Computed values

Heusler GaNi2Zr(110) slab, spin-unpolarized by PBEsol → surface energy 1.8 J m-2
FeHg12Mg3S16(001) slab [I-43m, No. 217] by r²SCAN+rVV10 → surface energy 0.7 J m-2
Al2LaZn2(112) slab [I4/mmm, No. 139] by r2SCAN → surface energy 1.2 J m-2
MgCd2S3 [Cmc21], neutral Cd vacancy, Cd-rich by r2SCAN → energy of formation 4.7 eV
Ba2Ir3O9 [I23, No. 197] by r2SCAN → largest local moment 0.42 μ_B, magnetization 0.00 T, absolute spin polarisation at the Fermi level 0.00 %, min(E_non-FM) − EFM -9 meV per magnetic atom
Pr3P2Se [P-3m1], (10-12) surface by the study of adsorption in HSE06+D4 (starting from r²SCAN's structures) → ΔE_ads of H (HSE06-D4) 0.46 eV
CuF32Hg7Rb16(001) slab [Pmmm, No. 47] by r2SCAN → surface energy 0.2 J m-2
MnP-type GePd [Pnma, No. 62] by RPBE (remark: on (011)) → double-layer capacitance (RPBE) 16.2 μF/cm², DFT-RPBE potential of zero charge (pzc) -0.24 V
Ba7O32PdW8 [P1, No. 1] by B3LYP → volumetric mass density 6.03 g/cm3, decomposition energy (negative if stable) 31 meV/atom
PdP4F12 [I-43m], (210) surface by r²SCAN+rVV10 → surface energy 0.1 J m-2
Ca3Ir2O9 [R-3c, No. 167] by r2SCAN → largest local moment 0.91 μ_B, magnetization 0.00 T, min(E_non-FM) − EFM -110 meV per magnetic atom
BeHg2Te3 [Cmc2_1, No. 36] by r²SCAN+rVV10 → enthalpy of formation -0.2 eV atom⁻¹
Te3Tl2Zr [P2_1/m, No. 11] by r²SCAN+rVV10 → elastic shear modulus 17 GPa, Young's modulus (Y) 43 GPa
InNi6Zn3 [P2_1/m, No. 11] by r²SCAN+rVV10 → bulk modulus K 178 GPa
BaCuSiTe3 [Pc, No. 7], neutral Te monovacancy, Te-rich conditions by r²SCAN+rVV10 → energy of formation 1.9 eV
O27ScSr26 [Fm-3m, No. 225] by r2SCAN → elastic shear modulus 60 GPa, Young's modulus (Y) 149 GPa
Cs2HfO3 [Cmcm] by r²SCAN+rVV10 → volumetric mass density 6.48 g/cm3, decomposition energy (negative if stable) -82 meV/atom, E_coh 5.56 eV atom⁻¹
C3Cr2Ta2 [R-3m, No. 166], spin-unpolarized by r2SCAN → mean atomic volume 11 A^3/atom
Fe2Ga2Se5 [P-3m1, No. 164] by r²SCAN+rVV10 → largest local moment 3.35 μ_B, magnetization 0.00 T
Mo2Ti [I4/mmm, No. 139] by r2SCAN → elastic shear modulus 88 GPa, Young's modulus (Y) 230 GPa
Er7PtS5 [Cmcm] by HSE06 (remark: 4f levels left out) → calculated band gap 0.0 eV
Au14InMg [Amm2, No. 38] by r2SCAN → mean atomic volume 18 A^3/atom
bct Pa(110) slab by r2SCAN → E_vac − EF 3.5 eV
Bi7ZrSb24Se48 [Cm] by r²SCAN+rVV10 → bulk modulus K 30 GPa